First-principles data

formula; system; theory; remark; result
bare Cu(111) surface; "reaction [C4H9S]* + Ru(tmm)(CO)3 → [C4H9S]Ru(tmm)(CO)2* + CO (Ru(tmm)(CO)3 = tricarbonyl(trimethylenemethane)ruthenium) at a full inhibitor layer of butanethiol (bound by BuSH → C4H9S* + ½ H2; 6.1 per nm²), less one molecule per cell,, cell footprint 1.48 nm²"; r2SCAN+rVV10; "not checked against measurements; a higher saddle may lie on the way; from a constrained structure, not a true saddle"; "apparent barrier (transition state vs. separated reactants) 2.38 eV; energy barrier with respect to the adsorbed state 2.94 eV"
a-HfO2 slab with 6.7 surface OH per nm²; reaction TiCl4 → TiCl3* + Cl*, cell footprint 1.19 nm²; ωB97M-V//r2SCAN+rVV10; "r2SCAN+rVV10 missed its lab check on barriers; a lower path may exist; a proton moves first, over the path's highest saddle; one patch of a glass that a learned potential made; other bonds change too"; transition-state energy (relative to the separated reactants, after a proton's move) -1.79 eV
methylated amorphous SiO2 (a model of SiOCH), with 2.8 Si-CH3 and 1.4 OH per nm²; "reaction [C8H17O3P]H* + Ru(EtCp)2 → [C8H17O3P]Ru(EtCp)* + EtCpH (Ru(EtCp)2 = bis(ethylcyclopentadienyl)ruthenium) at a full inhibitor layer of octylphosphonic acid (bound by OctPO3H2 + OH* → PC8H18O3* + H2O; 0.7 per nm²), 1.45 nm² cell"; HSE06-D3(BJ)//r2SCAN+rVV10; "not checked against measurements; an unconfirmed saddle; one patch of a glass that a learned potential made; the slab may have a lower form"; "apparent barrier (transition state vs. separated reactants) 1.34 eV; energy barrier with respect to the adsorbed state 2.35 eV"
bare C54-TiSi2(001) slab; "reaction [C5H4N]* + Ru(tmm)(CO)3 → [C5H4N]Ru(tmm)(CO)2* + CO (Ru(tmm)(CO)3 = tricarbonyl(trimethylenemethane)ruthenium) at a full inhibitor layer of pyridine (bound by pyridine → C5H4N* + H*; 3.8 per nm²), cell footprint 1.57 nm²"; rev-vdW-DF2//r2SCAN+rVV10; "not checked against measurements; from a constrained structure, not a true saddle; the slab has a lower form"; "apparent barrier (transition state vs. separated reactants) 3.62 eV; energy barrier with respect to the adsorbed state 4.19 eV"
hydroxylated monoclinic ZrO2(-111), with 4.5 bridging OH per nm²; "reaction O-[C4H12NSi]* + HfCl4 → O-HfCl3* + [C4H12NSi]Cl* at a full inhibitor layer of bis(dimethylamino)dimethylsilane (bound by SiMe2(NMe2)2 + H* → SiC4H12N* + C2H7N; 2.3 per nm²), less one molecule per cell,, 1.33 nm² cell"; ωB97M-V//r2SCAN+rVV10; not checked against measurements; "apparent barrier (transition state vs. separated reactants) -1.12 eV; energy barrier with respect to the adsorbed state 2.46 eV; energy of the adsorbed products relative to the separated reactants -2.07 eV"
bare W(110); "reaction HfCp(OMe)3 → Hf(C5H5)(OMe)2* + OMe* (HfCp(OMe)3 = (cyclopentadienyl)trimethoxohafnium) at a full inhibitor layer of acetylacetone (enol) (bound by Hacac → C5H7O2* + ½ H2; 2.7 per nm²), 1.48 nm² cell"; optB88-vdW//r2SCAN+rVV10; not checked against measurements; "apparent barrier (transition state vs. separated reactants) 1.76 eV; energy barrier with respect to the adsorbed state 2.55 eV; ΔETS, inhibited minus uninhibited surface, each at its best site 4.58 eV; energy of the adsorbed products relative to the separated reactants 0.39 eV"
bare Ru(0001); "reaction [C5H9O2]* + HfCl4 → Cl* + [C5H9O2]HfCl3* at a full inhibitor layer of pivalic acid (bound by tBuCOOH → C5H9O2* + ½ H2; 3.8 per nm²), 1.57 nm² cell"; optB88-vdW//r2SCAN+rVV10; "not checked against measurements; the top may be a constrained point on the way into the layer"; apparent barrier (transition state vs. separated reactants) 0.42 eV
hydrogenated amorphous silicon carbonitride (SiCN:H) with 39% H (modelled as Si36N22C28H54); reaction Si-N + H2S → Si-SH + H-N of one molecule with one Si-N bond, at one 1.73 Å bond picked as typical, with the attacked Si bonded to 2 N and 2 C, and the leaving N to 1 H and 2 Si at angles of 121° and 123° to the bond; PBE0-D3(BJ) on r2SCAN+rVV10 geometries; "barely checked against measurements; the glass is a bond-switching model; probably about 0.2 eV too low, to judge by coupled cluster on molecules; the attacked bond doesn't fully break"; "barrier height ΔE‡ relative to the infinitely separated molecule and glass 1.41 eV; activation energy relative to the molecule's lowest-energy state next to the bond 1.84 eV"
clean amorphous Al2O3; reaction Hf(NEtMe)4 → Hf(NEtMe)3* + NEtMe* (Hf(NEtMe)4 = tetrakis(ethylmethylamido)hafnium), cell footprint 1.11 nm²; ωB97M-V//r2SCAN+rVV10; "r2SCAN+rVV10 missed its lab check on barriers; an unconfirmed saddle; crowded by its periodic images; one patch of a glass that a learned potential made"; apparent barrier (transition state vs. separated reactants) -3.53 eV
a-Si3N4 with an areal density of 4.3 per nm² for NH2 and 4.3 per nm² for NH; "reaction N-H* + Hf(NMe2)4 → N-Hf(NMe2)3* + HNMe2 (Hf(NMe2)4 = tetrakis(dimethylamido)hafnium) at a full inhibitor layer of butyltrihydroxysilane (bound by Si(nBu)(OH)3 + NH2* → SiC4H11O3* + NH3; 3.4 per nm²), cell footprint 1.16 nm²"; optB88-vdW//r2SCAN+rVV10; "not checked against measurements; from a constrained structure, not a true saddle; its edge-sharing tetrahedra may be unusually reactive; one patch of a glass that a learned potential made; the slab has a lower form"; "apparent barrier (transition state vs. separated reactants) 6.06 eV; energy barrier with respect to the adsorbed state 7.15 eV; ΔETS, inhibited minus uninhibited surface, each at its best site 7.00 eV"
bare Mo(110) surface; "reaction [C5H7O2]* + Mo(PhEt)2 → [C5H7O2]Mo(PhEt)* + PhEt (Mo(PhEt)2 = bis(ethylbenzene)molybdenum) at a full inhibitor layer of acetylacetone (enol) (bound by Hacac → C5H7O2* + ½ H2; 3.3 per nm²), cell footprint 1.54 nm²"; r2SCAN+rVV10; "not checked against measurements; from a constrained structure, not a true saddle; the true top may be higher"; "apparent barrier (transition state vs. separated reactants) 0.95 eV; energy barrier with respect to the adsorbed state 1.70 eV"
pristine TiN(100); reaction imidazole → N2C3H3* + H* (by N-H scission, with the H going to the surface's N), cell footprint 1.16 nm²; RPBE//r2SCAN+rVV10; r2SCAN+rVV10 missed its lab check on barriers; apparent barrier (transition state vs. separated reactants) 0.87 eV
Cu2O(100) with 5.6 bridging OH/nm² (model of native copper oxide); "reaction [C2H5O]* + Ru(EtCp)2 → EtCp* + [C2H5O]Ru(EtCp) (Ru(EtCp)2 = bis(ethylcyclopentadienyl)ruthenium) at a full inhibitor layer of ethanol (bound by EtOH + OH* → C2H5O* + H2O; 5.6 per nm²), cell footprint 1.43 nm²"; r2SCAN+rVV10; "not checked against measurements; from a constrained structure, not a true saddle"; "apparent barrier (transition state vs. separated reactants) 5.05 eV; energy barrier with respect to the adsorbed state 5.61 eV"
SnF4(001); ligand transfer F* + Al(CH3)3 → CH3* + AlF(CH3)2, which hands CH3 to a top Sn atom (originally bonded to 6 F), 1.65 nm² cell; r2SCAN+rVV10; "this method missed its lab check on barriers; a higher saddle may lie on the way; a lower path may exist"; "energy of the transition state relative to the isolated reactants -0.46 eV; barrier for the reverse step, starting from the adsorbed products 2.62 eV; effective activation energy Ea,eff (largest uphill climb from any state to a later one, desorption included) 1.09 eV"
PSG with a 1:8 P:Si atomic ratio (modeled as Si32P4O74); reaction Si-O + HBr → Si-Br + H-O of one molecule with one Si-O bond, for one 1.63 Å Si–O bond chosen for its low-energy transition state, attacked Si coordinated by 4 O, leaving O by 2 Si, Si–O–Si angle 126°; rev-vdW-DF2 on r2SCAN+rVV10 geometries; "barely checked against measurements; the glass is a bond-switching model; probably about 0.2 eV too low, to judge by coupled cluster on molecules; the attacked bond doesn't fully break"; "barrier height ΔE‡ relative to the infinitely separated molecule and glass 0.83 eV; activation energy relative to the molecule's lowest-energy state next to the bond 1.15 eV"
amorphous TiO2; reaction Ti-O + H2O → Ti-OH + H-O of one molecule with one Ti-O bond, at one 1.92 Å bond picked for a low transition state, with the attacked Ti bonded to 5 O, and the leaving O to 3 Ti at angles of 105° and 114° to the bond; PBE0-D3(BJ) on r2SCAN+rVV10 geometries; "barely checked against measurements; a learned potential made the glass; other bonds change too; probably about 0.2 eV too low, to judge by coupled cluster on molecules; the search is unsure in glasses with a metal; the attacked bond doesn't fully break"; "barrier height ΔE‡ relative to the infinitely separated molecule and glass -0.33 eV; activation energy relative to the molecule's lowest-energy state next to the bond 0.51 eV"
low-k organosilicate glass (SiCOH) with a 1:1 CH3:Si ratio (Si22C22O33H66 supercell); reaction Si-CH3 + HCl → Si-Cl + CH4 of one molecule with one Si-CH3 bond, single site chosen for a low-energy transition state: bond length 1.84 Å, Si under attack with 3 O and 1 C neighbors, departing C with 3 H and 1 Si neighbors and angles to the bond of 111°, 111° and 112°; PBE0-D3(BJ) on r2SCAN+rVV10 geometries; "barely checked against measurements; the glass is a bond-switching model; probably about 0.2 eV too low, to judge by coupled cluster on molecules"; "barrier height ΔE‡ relative to the infinitely separated molecule and glass 1.29 eV; activation energy relative to the molecule's lowest-energy state next to the bond 1.78 eV"
hydrogenated amorphous silicon carbonitride (SiCN:H) with 21% H (modelled as Si46N32C26H28); reaction Si-H + NH3 → Si-NH2 + H2 of one molecule with one Si-H bond, at one 1.49 Å bond picked for a low product, with the attacked Si bonded to 1 H, 2 N and 1 C, and the leaving H to 1 Si; r2SCAN+rVV10; "barely checked against measurements; the glass is a bond-switching model; this glass's gap and easiest reactions may be those of defects; probably about 0.2 eV too low, to judge by coupled cluster on molecules"; "barrier height ΔE‡ relative to the infinitely separated molecule and glass 0.92 eV; activation energy relative to the molecule's lowest-energy state next to the bond 1.33 eV"
bare Co(0001) surface; "reaction MoCl5 → MoCl5* (between the inhibitors) at a full inhibitor layer of acetylacetone (enol) (bound by Hacac → C5H7O2* + ½ H2; 2.7 per nm²), cell footprint 1.47 nm²"; rev-vdW-DF2//r2SCAN+rVV10; "not checked against measurements; the inhibitors move aside, over an unknown barrier; the top may be a constrained point on the way into the layer"; apparent barrier (transition state vs. separated reactants) 0.37 eV
bare Pt(111) surface; "reaction Ru(tmm)(CO)3 → Ru(tmm)(CO)2* + CO* (Ru(tmm)(CO)3 = tricarbonyl(trimethylenemethane)ruthenium) at a full inhibitor layer of aniline (bound by aniline → aniline*; 1.8 per nm²), less one molecule per cell,, cell footprint 1.67 nm²"; rev-vdW-DF2//r2SCAN+rVV10; not checked against measurements; "apparent barrier (transition state vs. separated reactants) -3.05 eV; energy barrier with respect to the adsorbed state 0.27 eV; ΔETS, inhibited minus uninhibited surface, each at its best site -0.05 eV; energy of the adsorbed products relative to the separated reactants -3.46 eV"
organosilicate glass (SiCOH) with 25% of its bridges as Si-CH2-Si (Si32C16O48H32 model); reaction Si-C + H2 → Si-H + H-C of one molecule with one Si-C bond, site-averaged over 3 representative bonds; PBE0-D3(BJ) on r2SCAN+rVV10 geometries; "barely checked against measurements; the glass is a bond-switching model; probably about 0.2 eV too low, to judge by coupled cluster on molecules"; "barrier height ΔE‡ relative to the infinitely separated molecule and glass 2.95 eV; activation energy relative to the molecule's lowest-energy state next to the bond 3.06 eV"
a-SiOₓ (x = 1.75, Si40O70 model); reaction Si-Si + HF → Si-F + H-Si of one molecule with one Si-Si bond, at one 2.29 Å bond selected for low transition-state energy, attacked Si coordinated by 3 O and 1 Si, leaving Si by 3 O and 1 Si, its other bonds at 100°, 109° and 120° to the breaking bond; r2SCAN on r2SCAN+rVV10 geometries; "barely checked against measurements; the glass is a bond-switching model; other bonds change too; probably about 0.2 eV too low, to judge by coupled cluster on molecules"; "barrier height ΔE‡ relative to the infinitely separated molecule and glass 1.26 eV; activation energy relative to the molecule's lowest-energy state next to the bond 1.00 eV"
amorphous MoO3 slab with a surface OH density of 4.1 per nm², modeling the native oxide on molybdenum; "reaction [C4H9O3P]H* + HfCl4 → [C4H9O3P]HfCl3* + HCl at a full inhibitor layer of butylphosphonic acid (bound by BuPO3H2 + OH* → PC4H10O3* + H2O; 3.4 per nm²), less one molecule per cell,, cell footprint 1.46 nm²"; r2SCAN+rVV10; "not checked against measurements; a structure isn't fully relaxed; from a constrained structure, not a true saddle; one patch of a glass that a learned potential made; the reference layer relaxed to a lower form"; "apparent barrier (transition state vs. separated reactants) -0.84 eV; energy barrier with respect to the adsorbed state 0.52 eV"